DFT results

crystal; symmetry; system; theory; remark; result
SrCaMg₄O₆; C2/m, monoclinic; -; HSE; -; calculated energy band gap 4.93 eV
Sc₂Pd₂Ge; C2/c, monoclinic; -; PET-OMat-S (machine-learned potential); -; lowest zone-centre optic mode frequency (negative when imaginary) 78.83 cm^-1
Zr₂VMnGe₂(001) surface; P4̄m2, tetragonal; t_film = 7.1 Å; PBEsol+DMFT; -; "maximum long-time d-shell magnetic moment in the paramagnetic phase 1.339 μ_B; largest instantaneous d-shell moment m_inst 2.389 μ_B; effective mass enhancement 1.673"
HfTeSe4; C2/m; sheet, 1 layer; HSE06+D3; -; conduction band minimum below the vacuum level 4.40 eV
BaPtAuBiSb(010) surface; P2₁/m, monoclinic; t_film = 9.6 Å; r2SCAN+D3(BJ)+SOC; -; DOS within ~0.2 eV of EF 0.412 states/eV per atom
Fe8N; I4/mmm; (101) surface, 16.5 Å film; GGA-PBEsol; -; "mean nearest-neighbour distance 1.998 angstrom; film thickness measured between the outermost atomic centers 14.94 angstrom; minimum nearest-neighbour distance 1.800 angstrom"
Na₂MnZrSe₄; P2/m, monoclinic; -; r²SCAN; not the ground state; calculated energy gap between occupied and unoccupied states 0.094 eV
HfAuAl; P6̄m2, hexagonal; neutral Au vacancy defect (VAu), 36-atom host supercell; WC; doubtful; DOS within ~0.4 eV of EF 0.547 states/eV per atom